Simulation summary

[DFT-LDA] cerium-doped HfO₂ in the polar Pca2_1 phase, Ce on 6.25% of cation sites, in-plane cell vectors of the polar phase's (001) plane scaled by 0% biaxial strain, own orientation of lowest energy, one special quasi-random Hf₃₀Ce₂O₆₄ cell (remark: not checked against measurements): energy difference from the polar Pca2_1 film, E − E_film(Pca2_1) = 0.0 meV per formula unit
[r2SCAN meta-GGA] Ca-substituted Pbca HfO₂ (antipolar orthorhombic), Ca/(all cations) = 3.12%, compensating O vacancy site fraction = 1.56%, in-plane cell vectors of the polar phase's (001) plane scaled by -3% biaxial strain, own orientation of lowest energy, one special quasi-random Hf₃₁CaO₆₃ cell (remark: not checked against measurements): energy difference from the polar Pca2_1 film, E − E_film(Pca2_1) = -87.3 meV per formula unit
[r2SCAN+rVV10] silicon-doped Hf₀.₅Zr₀.₅O₂ in the polar Pca2_1 phase, Si on 6.25% of cation sites, in-plane cell vectors of the polar phase's (001) plane scaled by -2% biaxial strain, own orientation of lowest energy, one special quasi-random Hf₁₅Zr₁₅Si₂O₆₄ cell (remark: not checked against measurements): energy difference from the polar Pca2_1 film, E − E_film(Pca2_1) = -8.9 meV per formula unit
[DFT (PBEsol)] P42/nmc tetragonal Hf₀.₅Zr₀.₅O₂, Al on 6.25% of cation sites, compensating O vacancies on 1.56% of O sites, in-plane cell vectors of the polar phase's (001) plane scaled by -2% biaxial strain, own orientation of lowest energy, one special quasi-random Hf₁₅Zr₁₅Al₂O₆₃ cell (remark: the same calculation in r2SCAN+rVV10 missed its lab check): energy difference from the polar Pca2_1 film, E − E_film(Pca2_1) = 10.9 meV per formula unit
[HSE06 on r2SCAN+rVV10 geometries] polar orthorhombic (Pca21) ZrO2, clamped to the polar phase's (111) plane at +3% biaxial strain, in its own lowest orientation (remark: not checked against measurements): energy difference from the polar Pca2_1 film, E − E_film(Pca2_1) = 0.0 meV per formula unit
[DFT-LDA] Ba-doped polar orthorhombic ZrO₂ (Pca2₁) with Ba on 3.12% of cation sites and charge-compensating vacancies on 1.56% of O sites, in-plane cell vectors of the polar phase's (111) plane scaled by +1% biaxial strain, own orientation of lowest energy, one special quasi-random Zr₃₁BaO₆₃ cell (remark: not checked against measurements): energy difference from the polar Pca2_1 film, E − E_film(Pca2_1) = 0.0 meV per formula unit
[r2SCAN+rVV10] polar orthorhombic (Pca21) Hf0.5Zr0.5O2 with Ga on 6.25% of the cation sites and compensating vacancies on 1.56% of the O sites, clamped to the polar phase's (001) plane at +2% biaxial strain, in its own lowest orientation, one quasi-random Hf15Zr15Ga2O63 cell (remark: not checked against measurements): energy difference from the polar Pca2_1 film, E − E_film(Pca2_1) = -12.8 meV per formula unit
[HSE06 on r2SCAN+rVV10 geometries] germanium-doped ZrO₂ in the polar Pca2_1 phase, Ge on 6.25% of cation sites, in-plane cell vectors of the polar phase's (111) plane scaled by +2% biaxial strain, own orientation of lowest energy, one special quasi-random Zr₃₀Ge₂O₆₄ cell (remark: not checked against measurements; the polar phase is strongly distorted; the best-oriented polar phase is strongly distorted): energy difference from the polar Pca2_1 film, E − E_film(Pca2_1) = 0.0 meV per formula unit
[DFT-LDA] vacancy-compensated Gd-doped Hf₀.₅Zr₀.₅O₂ (monoclinic, P21/c) with 6.25% Gd on cation sites and 1.56% vacancies on O sites, in-plane cell vectors of the polar phase's (001) plane scaled by -2% biaxial strain, own orientation of lowest energy, one special quasi-random Hf₁₅Zr₁₅Gd₂O₆₃ cell (remark: not checked against measurements): energy difference from the polar Pca2_1 film, E − E_film(Pca2_1) = -11.2 meV per formula unit
[DFT (PBEsol)] o-Hf₀.₅Zr₀.₅O₂ (Pbcn), in-plane cell vectors of the polar phase's (111) plane scaled by +3% biaxial strain, own orientation of lowest energy, one special quasi-random Hf₁₆Zr₁₆O₆₄ cell (remark: not checked against measurements): energy difference from the polar Pca2_1 film, E − E_film(Pca2_1) = 44.2 meV per formula unit
[DFT-LDA] P42/nmc tetragonal ZrO₂, Ca on 3.12% of cation sites, compensating O vacancies on 1.56% of O sites, in-plane cell vectors of the polar phase's (001) plane scaled by 0% biaxial strain, own orientation of lowest energy, one special quasi-random Zr₃₁CaO₆₃ cell (remark: the same calculation in r2SCAN+rVV10 missed its lab check): energy difference from the polar Pca2_1 film, E − E_film(Pca2_1) = 9.7 meV per formula unit
[DFT-LDA] P42/nmc tetragonal HfO₂, Sc on 6.25% of cation sites, compensating O vacancies on 1.56% of O sites, in-plane cell vectors of the polar phase's (001) plane scaled by -3% biaxial strain, own orientation of lowest energy, one special quasi-random Hf₃₀Sc₂O₆₃ cell (remark: the same calculation in r2SCAN+rVV10 missed its lab check): energy difference from the polar Pca2_1 film, E − E_film(Pca2_1) = 10.3 meV per formula unit